diamond-cubic Ge by GGA-PBEsol => shear modulus (Hill average) 47.71 GPa, Young's modulus (Hill average) 115.7 GPa, elastic constant C11 114.1 GPa, elastic constant C12 43.64 GPa, elastic constant C44 58.45 GPa, Poisson's ratio (Hill average) 0.213; vs expt.: shear modulus 54.8 GPa, Young's modulus 141 GPa (single crystal), C11 129 GPa (single crystal, 300 K), C12 48.3 GPa (single crystal, 298 K, adiabatic), C44 68.16 GPa, Poisson's ratio 0.28